Simulation summary

Compound  System  Method  Remark  Result
beta-silicon nitride  mercury dopant on a silicon site, charge -3, spin 1/2, about Cs symmetry, nucleus: N with 3 Si at 1.74 to 1.79 Å, 2.61 Å from the atom with the most spin  r2SCAN on HSE06 geometries  this charge is never the stable one; in a test radical the isotropic part was over 25% off the all-electron value  ¹⁴N isotropic hyperfine coupling constant 11.2 MHz; ¹⁴N dipolar HFCC A_dip (A∥ = A_iso + 2A_dip) 4.74 MHz
(010)-oriented β-Ga2O3 with a hydroxylated surface (terminal OH: 5.8 × 10¹⁴ cm⁻², bridging OH: 5.8 × 10¹⁴ cm⁻²)  C atom (in C2H6GaO; bonded to 3 H and O) of the adsorbed product of the step O-GaMe2* + N2O → O-GaMe(OMe)* + N2 (earlier: GaMe3 binds at O-H and loses Me as CH4), coverage 0.73 per nm²  PBEsol ΔSCF on r2SCAN+rVV10 geometries  not checked against measurements; the product may have lower forms  chemical shift ΔE_b of the C 1s core level relative to C with 3 H and one Ga as bonded neighbours in an isolated Ga(CH3)3 molecule 1.54 eV